interstitial Zn in p-OSG (SiCOH), CH3/Si = 2/3, charge state 0, averaged over cells | r2SCAN meta-GGA (remark: the glass is a bond-switching model) | Bader charge of Zn (at the transition state of migration): 0.04 e | net spin moment (at the transition state of migration): 0 μB | distance from Zn to its nearest atom (at the transition state of migration): 3.05 Å | strain energy of the glass (at the transition state of migration): 0.01 eV
gaseous SnMe3(acac), name: (acetylacetonato)trimethyltin | ωB97X-D3(BJ) | shortest Sn-C distance (center to ligand): 2.123 Å | longest Sn-C distance (center to ligand): 2.145 Å | shortest Sn-O distance (center to ligand): 2.079 Å | longest Sn-O distance (center to ligand): 2.425 Å | smallest C-Sn-C angle: 107 degrees | largest C-Sn-C angle: 124 degrees
atomic H adsorbate on the Pt(111) slab, weakest-bound of 7 H_ads per cell (14.8 nm⁻²), lowest-energy site, the rest coadsorbed | rev-vdW-DF2 | largest displacement of a host atom (in the cell, from all its H atoms together): 0.09 Å | strain energy of the host lattice (in the cell, from all its H atoms together): 0.08 eV
B4 zinc oxide, ruthenium interstitial | HSE06 hybrid DFT (remark: this charge state isn't settled) | distance from the Ru atom to its nearest neighbour, O (charge +4): 1.89 Å | distance from the Ru atom to its nearest neighbour, O (charge +3): 1.99 Å | distance from the Ru atom to its nearest neighbour, O (charge +2): 2.11 Å | distance from the Ru atom to its nearest neighbour, O (charge +1): 1.92 Å | distance from the Ru atom to its nearest neighbour, O (charge 0): 1.92 Å
fluorinated α-Al₂O₃(0001) with 10.2×10¹⁴ F/cm², reaction AlBr2* + F* + HBr(g) → AlBr3* + HF(g) at a top Al atom (originally bonded to 3 F and 3 O), with surface reconstruction, 1.37 nm² surface cell | ωB97M-V//r2SCAN+rVV10 (remark: not checked against measurements; a state may be metastable; the starting site has a lower form; the surface has many rebuilt forms, and lower ones may exist) | reaction energy of the ligand's uptake: 0.41 eV
c-silicon, substitutional niobium, charge -1, spin 1, about Td symmetry, nucleus: Si with 3 Si at 2.34 Å and 1 Nb at 2.50 Å, 2.5 Å from the atom with the most spin, mean of 4 alike | HSE06 hybrid DFT (remark: the isotropic part lacks core polarization) | isotropic ²⁹Si hyperfine coupling a: 31.3 MHz | axial ²⁹Si hyperfine coupling b (A∥ = a + 2b): 0.82 MHz
monoclinic IGZO (InGaZnO₄) (space group P2/m), silicon-vacancy pair (Si_{Ga}–V_{Zn}), Ga and Zn ordered in rows, charge -1, atom: Si with 4 O at 1.62 to 1.68 Å, part of the defect | PBEsol ΔSCF on r2SCAN geometries (remark: such values missed their lab check; the frozen core may make Si's shifts 10 to 20% too large) | core-level Si 2p binding-energy shift (relative to Si on Ga's site at charge +1): -0.78 eV
4H-silicon carbide, interstitial helium diffusion, path: the lowest for long-range travel within one plane, charge 0 | HSE06 hybrid DFT (remark: a rival form or path lies close; not checked against measurements) | migration volume (positive if pressure raises the barrier): 2.2 Å³ | slope of the migration barrier with tensile biaxial strain in the (001) plane: -8 meV/% | slope of the migration barrier with tensile strain under uniaxial stress along [100] (minimum over orientations): -57 meV/% | slope of the migration barrier with tensile strain under uniaxial stress along [100] (maximum over orientations): 24 meV/%
rutile titanium dioxide, iron atom occupying a titanium lattice site, charge +1, spin 3/2, about C2v symmetry, nucleus: O with 1 Fe at 1.77 Å and 2 Ti at 2.11 Å, 1.77 Å from the atom with the most spin | r2SCAN on HSE06 geometries (remark: this charge is never the stable one; the ground state is unsure) | quadrupole coupling eQVzz/h of ¹⁷O: -7.13 MHz | net spin on the atom (in its Voronoi cell): 0.122 electrons
[AgCl(H₂O)₂]⁰(aq), distorted T-shaped, singlet | ωB97M-V/SMD//B3LYP-D4 with no outer waters | Wiberg bond order from Ag to Cl: 0.36 | lowest Wiberg bond order from Ag to water: 0.05 | highest Wiberg bond order from Ag to water: 0.14
gaseous Ru(O2CH)3, name: tris(formato)ruthenium | ωB97X-D3(BJ) | Hirshfeld charge on the Ru atom: 0.64 e | Hirshfeld charge on each formato ligand: -0.21 e | Hirshfeld spin population on the Ru atom: 0.92 | Hirshfeld spin population on each formato ligand: 0.03
gas-phase dissociative electron attachment e⁻ + Mo(NtBu)(NH2)2 → Mo(NtBu)(NH2) + NH2⁻ | ωB97M-V//ωB97X-D3(BJ) (remark: not checked against measurements; a ground state's spin is unsure) | thermochemical threshold energy at 0 K: 2.83 eV
monoclinic hafnium oxide, nitrogen-nitrogen pair (Nᵢ–Nᵢ), q = +1, S = 1/2, approximately C1 symmetry | DD-PBE0 on HSE06 geometries (remark: this charge is never the stable one) | net spin on all the Hf atoms: 0.05 electrons | net spin on all the N atoms: 0.66 electrons | net spin on all the O atoms: 0.29 electrons
neutral Ta atom interacting with a neutral W atom in vacuum, lowest-lying state found, measured from the free-atom dissociation limit | scalar-relativistic Hartree-Fock (remark: not checked against measurements) | interaction energy (1 Å apart): 264.0 eV
NH₂(ads) on clean Ni(111), undissociated, 1.20 molecules/nm² | vdW-DF2 (remark: the same calculation in r2SCAN+rVV10 missed its lab check) | adsorption energy (negative if bound): -2.46 eV
reaction [Ag(C₆H₅N₃)(H₂O)₃]⁺ ⇌ [Ag(C₆H₄N₃)(H₂O)] + 2 H₂O + H⁺ in aqueous solution, ligand, in any protonation state: benzotriazole | ωB97M-V/SMD//B3LYP-D4 with 12 explicit outer waters plus a DLPNO-CCSD(T) correction found without them (remark: the same calculation in ωB97M-V/SMD missed its lab check; the method's mean absolute error on like measurements is 1.9 log units) | pKa at 25 °C: 3.4